DFT results

PBEsol on r2SCAN geometries gives W-for-Ru substitution in amorphous Ru50Zr50 (averaged over the different sites) (remark: not checked against measurements; a learned potential made the glass; some hops differ from the host atom's; sites were chosen for an easy hop of the host's atom) a binding energy to a neighboring Ru vacancy (positive = attractive) of -0.39 eV. RPBE predicts that interstitial C in Rh (space group Fm-3m) (remark: not checked against measurements) has a defect formation energy relative to the lowest-energy C site of 0.00 eV. r2SCAN + spin-orbit coupling predicts that tetragonal PtHg2 (space group P4/mmm) (structure optimized with r2SCAN) (remark: the lattice has imaginary phonons at 295 K in one or more functionals) has a mean Fermi velocity vF of 10.9 ×10⁵ m/s. r2SCAN+rVV10 predicts that initially bare amorphous Al2O3, after adsorbing 7.2 HF per nm² (1.11 nm² cell) (remark: a rebuilt layer, which a real surface needn't reach; one patch of a glass that a learned potential made) has an avg. Bader partial charge prior to modification, surface Al binding 1 added F of 2.57 e, a mean net atomic charge (Bader) after modification, surface Al with 1 added F neighbors of 2.60 e, a pre-modification average Al–O back-bond distance (bonds that remain unbroken) at surface Al sites that bind 1 added F of 1.772 Å and a mean bond distance from surface Al carrying 1 added F to its back-bonded O neighbours, intact bonds, after modification of 1.807 Å. r2SCAN+rVV10 predicts that La-doped wurtzite Al0.75Sc0.25N with La on 8.33% of cation sites (cell and ions relaxed to zero stress, one Al32Sc12La4N48 SQS cell, single ferroelectric domain) has a frozen-ion piezoelectric stress coefficient e33 of -0.56 C/m², an internal-strain contribution to the piezoelectric constant e33 of 2.82 C/m² and a clamped-ion elastic constant C33 of 362 GPa. PBEsol on r2SCAN+rVV10 geometries gives an isolated slab with 5 metal-atom layers built from bulk ferroelectric Pca21 Hf0.5Zr0.5O2 in the (111) orientation ([001] polar axis, Hf and Zr on alternating atomic planes, H2O adsorbed on both surfaces at 2 per 45 Å² each) (remark: not checked against measurements) an E(parent bulk) − E(monoclinic P21/c bulk) of 55.2 meV per cation. optB88-vdW//rev-vdW-DF2 predicts that the reaction TaH3(Cp)* → TaH3* + (Cp)* on N-terminated ε-TaN(10-11) (remark: this method puts whole depositions too far uphill) has a surface reaction energy ΔE, each adsorbate in its own cell of 0.84 eV. harmonic transition-state theory on rev-vdW-DF2 predicts that the reaction Hdmap* → dmap* + H* on Ni/Si-terminated NiSi(010) (axes b < a < c) (Hdmap: 1-dimethylamino-2-propanol, dmap: 1-dimethylamino-2-propoxide) (remark: this method missed its lab check on barriers) has a log10 of the forward rate coefficient in s⁻¹ at 200 °C of 13.0, a log10 of the forward rate coefficient in s⁻¹ at 300 °C of 13.1, a log10 of the forward rate coefficient in s⁻¹ at 400 °C of 13.1, a log10 of the backward rate constant in site⁻¹ s⁻¹ at 300 °C and unit coverages of 1.7 and a log10 of the fraction of gas-phase collisions with the surface that lead to reaction at 300 °C of 0.0. r2SCAN+rVV10 predicts that an unsupported (100) nanosheet comprising 6 cationic layers of m-ZrO2 (P21/c) (3 H2O adsorbed on each surface per 28 Å² cell) (remark: not checked against measurements; some molecules are loosely bound and turn easily; sensitive to the arrangement of H; the k-mesh can miss a band edge) has an electron affinity E_vac − EC (bulk EC, avg. of both faces) of 2.40 eV. HISS gives an O vacancy with added NH near the interface of amorphous Al2O3 on amorphous In3GaZn2O8 (depth in a-Al2O3 = 0.4 Å, relative to interface 1) (remark: one site in one model; a lower structure may be missing; not checked against measurements) a binding energy with respect to a gas-phase NH radical (positive when bound) for EF at the valence band edge of amorphous In3GaZn2O8 of -2.72 eV, an energy gained on binding a free NH radical with the Fermi energy at midgap in amorphous In3GaZn2O8 of 0.47 eV and a binding energy with respect to the gas-phase NH radical (positive when bound) for EF at the conduction band edge of amorphous In3GaZn2O8 of 3.66 eV. r2SCAN meta-GGA predicts that an isolated [100] nanowire with a diameter of 1.56 nm, made of cubic Au (space group Fm-3m) (45 atoms/cell) has a N(EF) of 0.234 states/(eV atom). transition-state theory on ωB97M-V//r2SCAN+rVV10 gives the reaction H2(g) + Cl* → H* + HCl(g) (exchange with a surface group; the two bonds swap partners) at a surface Si atom on Cl/Si(001)-(2×1) with one subsurface Ge atom under the active site (2.36 nm² surface cell) (remark: not checked against measurements) a log10 of the number of barrier crossings per second per free site from the gas at 1 Torr, 400 °C of -11.5, a log10 of the number of barrier crossings per second per free site from the gas at 1 Torr, 600 °C of -7.9, a log10 of the number of barrier crossings per second per free site from the gas at 1 Torr, 800 °C of -5.6 and a log10 of the number of barrier crossings per second per free site from the gas at 1 Torr, 1000 °C of -4.0. RPBE//rev-vdW-DF2 gives Mo(OH)Cl2(ad) → Mo(OH)Cl(ad) + Cl(ad) on β-Mo2N(001) (Mo/N-terminated) (remark: this method puts whole depositions too far uphill) a surface reaction energy ΔE, each adsorbate in its own cell of -0.18 eV. ωB97M-V//ωB97X-D3(BJ) gives the gas-phase dissociation C2F5Cl⁻ (much stretched) → CF2ClCF2 + F⁻ (parent molecule: chloropentafluoroethane) (remark: not checked against measurements) a reaction energy for dissociation at 0 K of 2.59 eV. r2SCAN+rVV10 predicts that the reaction H2(g) + Cl* → H* + HCl(g) (exchange with a surface group; the two bonds swap partners) at a surface Si atom on Cl/Si(001)-(2×1) with one subsurface P atom under the active site (2.36 nm² surface cell) (remark: not checked against measurements) has an activation energy with respect to the adsorbed reactant of 1.97 eV, a ΔE‡ measured from the infinitely separated reactants of 1.95 eV and an Ea,rev (from adsorbed products) of 1.32 eV. CCSD(T)//ωB97X-D3(BJ) gives the Cl⁻ + CFCl2⁺ ion-pair channel of gas-phase CFCl3 under electron impact (remark: not checked against measurements) a thermochemical threshold at 0 K of 7.87 eV. r2SCAN on r2SCAN+rVV10 geometries gives 2H-MoSe2:Re (P63/mmc, 12.5% Mo-site substitution, [Re] = 2.0×10²¹ cm⁻³) (layered bulk, periodic dopants (q = 0), undoped r2SCAN+rVV10 cell, w/o SOC) (remark: the same calculation in HSE06 missed its lab check; the sampled k-points may miss some valleys) an electron optical mass in the jellium-doped pure host at equal carrier density of 0.773 m_e and an unscreened plasma energy Ep of the undoped host with an equal conduction-electron density on a uniform positive background of 1.90 eV. LAK on r2SCAN geometries predicts that a hydroxyl's H at interstitial H (charge +1) in amorphous In-Zn-O with In:Zn = 1:2 (remark: such values missed their lab check, which had only other elements; a learned potential made the glass; some sites aren't minima in HSE06; some sites include a lasting rearrangement of the glass) has a magnitude of the ²H NQCC C_Q, 8-site average of 0.216 MHz, a lower end of the range of ²H C_Q magnitudes at 8 sites of 0.129 MHz, an upper end of the range of ²H C_Q magnitudes at 8 sites of 0.302 MHz and a site-to-site variation in the absolute ²H quadrupole coupling constant C_Q (1σ, 8 sites) of 0.063 MHz. ωB97M-V without VV10//ωB97X-D3(BJ) predicts that gaseous SnH2(vinyl) (name: dihydrido(vinyl)tin) has a μ of 0.68 D. ωB97M-V/C-PCM//B3LYP-D4 gives Si nitride Si-N bond cleavage by HF2⁻ (Si(OH)F2-NHSiH3 cluster, aqueous phase) (3 extra explicit H2O, [etchant] = 1 M, associative pathway) (remark: this method missed its lab check; the change with temperature is unreliable; ωB97M-V's Si-N barriers are far below those from measured etch rates) a log10 k (Eyring, per bond, k in s⁻¹, 80 °C, 1 M etchant) of 8.2. CCSD(T)//ωB97X-D3(BJ) gives the gas-phase dissociation Ir(OMe)3 → Ir(OMe)2 + OCH3 (remark: not checked against measurements; a ground state's spin is unsure) a 0 K bond dissociation energy of 2.80 eV. one-shot HSE06 on r2SCAN+rVV10 orbitals and geometries predicts that an isolated slab with 5 metal-atom layers built from bulk ferroelectric Pca21 HfO2 in the (111) orientation (c as the polar axis, uptake of 3 NH3 per surface in a 45 Å² cell) (remark: this method missed its lab check; sensitive to the arrangement of H; the k-mesh can miss a band edge) has an IP (bulk VBM, P⁺ surface) of 4.57 eV and an E_vac − E_VBM(bulk) at the negative polar surface of 6.17 eV. rev-vdW-DF2 gives a supported cluster of 3 platinum atoms on bare β-Si3N4(0001) (unreacted adsorbed state) (remark: the same calculation in r2SCAN+rVV10 missed its lab check; a much lower form may have been missed; the surface is metastable, as it has a lower form) an energy of the heaped or upright form less the flat-lying form of 3.46 eV. LAK on r2SCAN geometries gives an O atom (bonded to 1 Ga and 3 Zn; 3.00 Å from the defect) at an O vacancy holding one H (charge -1; as H on metal; the missing O was bonded to 2 Ga and 1 Zn; nearest metals Ga at 1.8 Å, Zn at 1.9 Å, Ga at 2.7 Å, Ga at 3.1 Å and Ga at 3.4 Å) in amorphous In-Ga-Zn oxide (In:Ga:Zn = 1:1:4) (remark: such values missed their lab check; a learned potential made the glass; it may ionize in a larger cell; metals trap two of the electrons, and in HSE06 such forms are almost never as stable as charge +1) a ¹⁷O QCC (C_Q) of -2.30 MHz.